Computed values

beta-Si₃N₄, O_{N}-V_{N}, charge -1, spin 1/2, on the N site with 3 Si at a mean 1.73 Å and the N site with 3 Si at a mean 1.74 Å, about Cs symmetry, nucleus: N with 3 Si at 1.72 to 1.78 Å, 3.28 Å from the atom with the most spin, mean of 2 alike by HSE06 → a_iso(¹⁴N) 7.15 MHz, axial part b of the ¹⁴N hyperfine interaction (A∥ = a_iso + 2b) 1.06 MHz, e²Qq/h (¹⁴N) -2.48 MHz, asymmetry of the EFG tensor 0.14, atomic spin population (Voronoi partitioning) 0.028 electrons, net s-electron spin within the atom's projector augmented-wave sphere 0.002 electrons
GaN, Fᵢ-Hᵢ, charge +1, spin 1/2, about C1 symmetry, nucleus: N with 4 Ga at 1.93 to 1.96 Å, 2.56 Å from the atom with the most spin by DD-PBE0 on HSE06 geometries (remark: a lower, rearranged state exists) → a_iso(¹⁴N) 11.9 MHz, axial part b of the ¹⁴N hyperfine interaction (A∥ = a_iso + 2b) 4.32 MHz, e²Qq/h (¹⁴N) 0.56 MHz, atomic spin population (Voronoi partitioning) 0.077 electrons